Calculated properties

PBEsol gives the (100) surface of TiVO4 (P-421m) (9.1 Å film) a surface energy of 0.7 J/m2.
PET-MAD-S 1.6 (machine-learned potential) predicts that Ga2NP (11-20) (R3m) (film 7.0 angstroms in thickness) has a surface energy of 0.6 J/m2.